First-principles data

[PBE0-D3(BJ)/SMD//B3LYP-D4] HF/H3PO4 cleavage of the Si-O bond in Si(OH)3-OH in water, 3 more waters included explicitly, 1 mol dm⁻³ etchant with its components already associated, proceeds associatively (remark: this method missed its lab check): Gibbs energy of the second intermediate relative to the separated reactants (adduct, 25 °C) = 16.7 kJ/mol, Gibbs energy of the third intermediate relative to the separated reactants (adduct, 25 °C) = 21.2 kJ/mol
[ωB97M-V/C-PCM//B3LYP-D4] hydrolytic cleavage in water, aided by H3PO4, of the silicon–fluorine bond of fluorinated SiO2 modeled as a Si(OSiH3)3–F cluster, with 3 extra explicit water molecules and 1 M etchant, via an associative route (remark: this method missed its lab check): Gibbs energy of the second intermediate relative to the separated reactants (adduct, 25 °C) = 55.0 kJ/mol